Computed values

amorphous InGaZnO$_{4}$ with a low mass density of 5.53 g cm⁻³, O atom (bonded to 1 Ga and 2 Zn; 1.70 Å from the defect) at an O vacancy holding two H (charge +2; as one H on metal and a hydroxyl; the missing O was bonded to 1 Ga and 2 Zn; nearest metals Ga at 2.1 Å, Zn at 2.2 Å, Zn at 2.5 Å, Zn at 3.3 Å and Ga at 3.9 Å) by DFT (r2SCAN) (remark: such values missed their lab check; a learned potential made the glass) => NQCC C_Q for ¹⁷O 3.67 MHz, quadrupolar asymmetry 0.79